1. orthorhombic Au2Cu3La3 [Cmcm]: DFT (r2SCAN) imaginary part of the interband dielectric function at 0.5 eV 100, imaginary part of the interband dielectric function at 0.75 eV 68, imaginary part of the interband dielectric function at 1 eV 46, imaginary part of the interband dielectric function at 1.25 eV 31, imaginary part of the interband dielectric function at 1.5 eV 19, imaginary part of the interband dielectric function at 2 eV 9.8
2. BaZrSe3 [C2221]: r²SCAN+rVV10 imaginary part of the interband dielectric function at 3 eV 6.2, imaginary part of the interband dielectric function at 5 eV 7.9
3. ZrRhPdIn [F-43m]: DFT (r2SCAN) imaginary part of the interband dielectric function at 3 eV 17, imaginary part of the interband dielectric function at 5 eV 8.8
4. PdCuZnGa [F-43m]: DFT (r2SCAN) imaginary part of the interband dielectric function at 3 eV 10, imaginary part of the interband dielectric function at 5 eV 7.2
5. orthorhombic Ni2HfB4 [Immm]: DFT (r2SCAN) imaginary part of the interband dielectric function at 3 eV 11, imaginary part of the interband dielectric function at 5 eV 10
6. hexagonal Zr2GeN [P63/mmc]: DFT (r2SCAN) imaginary part of the interband dielectric function at 3 eV 15, imaginary part of the interband dielectric function at 5 eV 5.7
7. monoclinic Sc3GeTe2 [C2/c]: DFT (r2SCAN) imaginary part of the interband dielectric function at 3 eV 10, imaginary part of the interband dielectric function at 5 eV 8.2
8. Hf3Zr3TiN8 [R-3m]: DFT (r2SCAN) imaginary part of the interband dielectric function at 0.5 eV 29, imaginary part of the interband dielectric function at 0.75 eV 12, imaginary part of the interband dielectric function at 1 eV 7.4, imaginary part of the interband dielectric function at 1.25 eV 7.3, imaginary part of the interband dielectric function at 1.5 eV 5.5, imaginary part of the interband dielectric function at 2 eV 1.4
9. tetragonal AgCu7 [I4/mmm]: DFT (r2SCAN) imaginary part of the interband dielectric function at 0.5 eV 9.2, imaginary part of the interband dielectric function at 0.75 eV 2.4, imaginary part of the interband dielectric function at 1 eV 0.95, imaginary part of the interband dielectric function at 1.25 eV 0.47, imaginary part of the interband dielectric function at 1.5 eV 0.31, imaginary part of the interband dielectric function at 2 eV 7.0
10. orthorhombic Ga2PdLaGe [Imm2]: DFT (r2SCAN) imaginary part of the interband dielectric function at 3 eV 14, imaginary part of the interband dielectric function at 5 eV 10
11. tetragonal Ir2CrMo [P4/mmm]: DFT (r2SCAN) imaginary part of the interband dielectric function at 3 eV 31, imaginary part of the interband dielectric function at 5 eV 10
12. orthorhombic Pd2Y3La [Pmc21]: DFT (r2SCAN) imaginary part of the interband dielectric function at 0.5 eV 79, imaginary part of the interband dielectric function at 0.75 eV 39, imaginary part of the interband dielectric function at 1 eV 22, imaginary part of the interband dielectric function at 1.25 eV 23, imaginary part of the interband dielectric function at 1.5 eV 22, imaginary part of the interband dielectric function at 2 eV 16
13. DyPt4In [F-43m]: DFT (r2SCAN) imaginary part of the interband dielectric function at 3 eV 14, imaginary part of the interband dielectric function at 5 eV 7.3
14. YBi [P63/mmc]: r²SCAN+rVV10 imaginary part of the interband dielectric function at 3 eV 12, imaginary part of the interband dielectric function at 5 eV 12
15. hexagonal La2BaSi6 [P6/mmm]: DFT (r2SCAN) imaginary part of the interband dielectric function at 3 eV 10, imaginary part of the interband dielectric function at 5 eV 7.2
16. monoclinic Zn2Zr3 [C2/m]: DFT (r2SCAN) imaginary part of the interband dielectric function at 0.5 eV 72, imaginary part of the interband dielectric function at 0.75 eV 50, imaginary part of the interband dielectric function at 1 eV 40, imaginary part of the interband dielectric function at 1.25 eV 30, imaginary part of the interband dielectric function at 1.5 eV 27, imaginary part of the interband dielectric function at 2 eV 24
17. orthorhombic Ru6ZrY5 [Immm]: DFT (r2SCAN) imaginary part of the interband dielectric function at 3 eV 10, imaginary part of the interband dielectric function at 5 eV 11
18. Sc2InN [Cmcm]: DFT (r2SCAN) imaginary part of the interband dielectric function at 0.5 eV 19, imaginary part of the interband dielectric function at 0.75 eV 18, imaginary part of the interband dielectric function at 1 eV 18, imaginary part of the interband dielectric function at 1.25 eV 16, imaginary part of the interband dielectric function at 1.5 eV 14, imaginary part of the interband dielectric function at 2 eV 13
19. tetragonal AlNi5Sb [P4/mmm]: DFT (r2SCAN) imaginary part of the interband dielectric function at 0.5 eV 35, imaginary part of the interband dielectric function at 0.75 eV 69, imaginary part of the interband dielectric function at 1 eV 90, imaginary part of the interband dielectric function at 1.25 eV 62, imaginary part of the interband dielectric function at 1.5 eV 42, imaginary part of the interband dielectric function at 2 eV 20
20. tetragonal GaRu3Nb2 [P4/mmm]: DFT (r2SCAN) imaginary part of the interband dielectric function at 0.5 eV 43, imaginary part of the interband dielectric function at 0.75 eV 33, imaginary part of the interband dielectric function at 1 eV 29, imaginary part of the interband dielectric function at 1.25 eV 25, imaginary part of the interband dielectric function at 1.5 eV 26, imaginary part of the interband dielectric function at 2 eV 30
21. orthorhombic Ir5Nb2Ti [Pbam]: DFT (r2SCAN) imaginary part of the interband dielectric function at 3 eV 30, imaginary part of the interband dielectric function at 5 eV 14
22. orthorhombic Zn2CuPd3 [Cmmm]: DFT (r2SCAN) imaginary part of the interband dielectric function at 3 eV 9.6, imaginary part of the interband dielectric function at 5 eV 5.9
23. orthorhombic RhNb3C [Cmcm]: DFT (r2SCAN) imaginary part of the interband dielectric function at 3 eV 17, imaginary part of the interband dielectric function at 5 eV 14
24. cubic GaFeV2 [F-43m]: DFT (r2SCAN) imaginary part of the interband dielectric function at 0.5 eV 38, imaginary part of the interband dielectric function at 0.75 eV 25, imaginary part of the interband dielectric function at 1 eV 27, imaginary part of the interband dielectric function at 1.25 eV 39, imaginary part of the interband dielectric function at 1.5 eV 34, imaginary part of the interband dielectric function at 2 eV 26